Computed values

crystal & case & functional & remark & quadrupole coupling C_Q of ⁶⁷Zn [MHz] \\
\hline
InGaZnO4 in the amorphous phase & Zn atom (bonded to 4 O; 3.40 Å from the defect) at an O vacancy holding one H (charge +1; as H on metal; the missing O was bonded to 1 In and 2 Zn; nearest metals Zn at 2.0 Å, In at 2.1 Å, Zn at 2.3 Å, Ga at 2.8 Å and Ga at 3.0 Å) & HSE06 on r²SCAN geometries & such values missed their lab check; a learned potential made the glass & -17.2 \\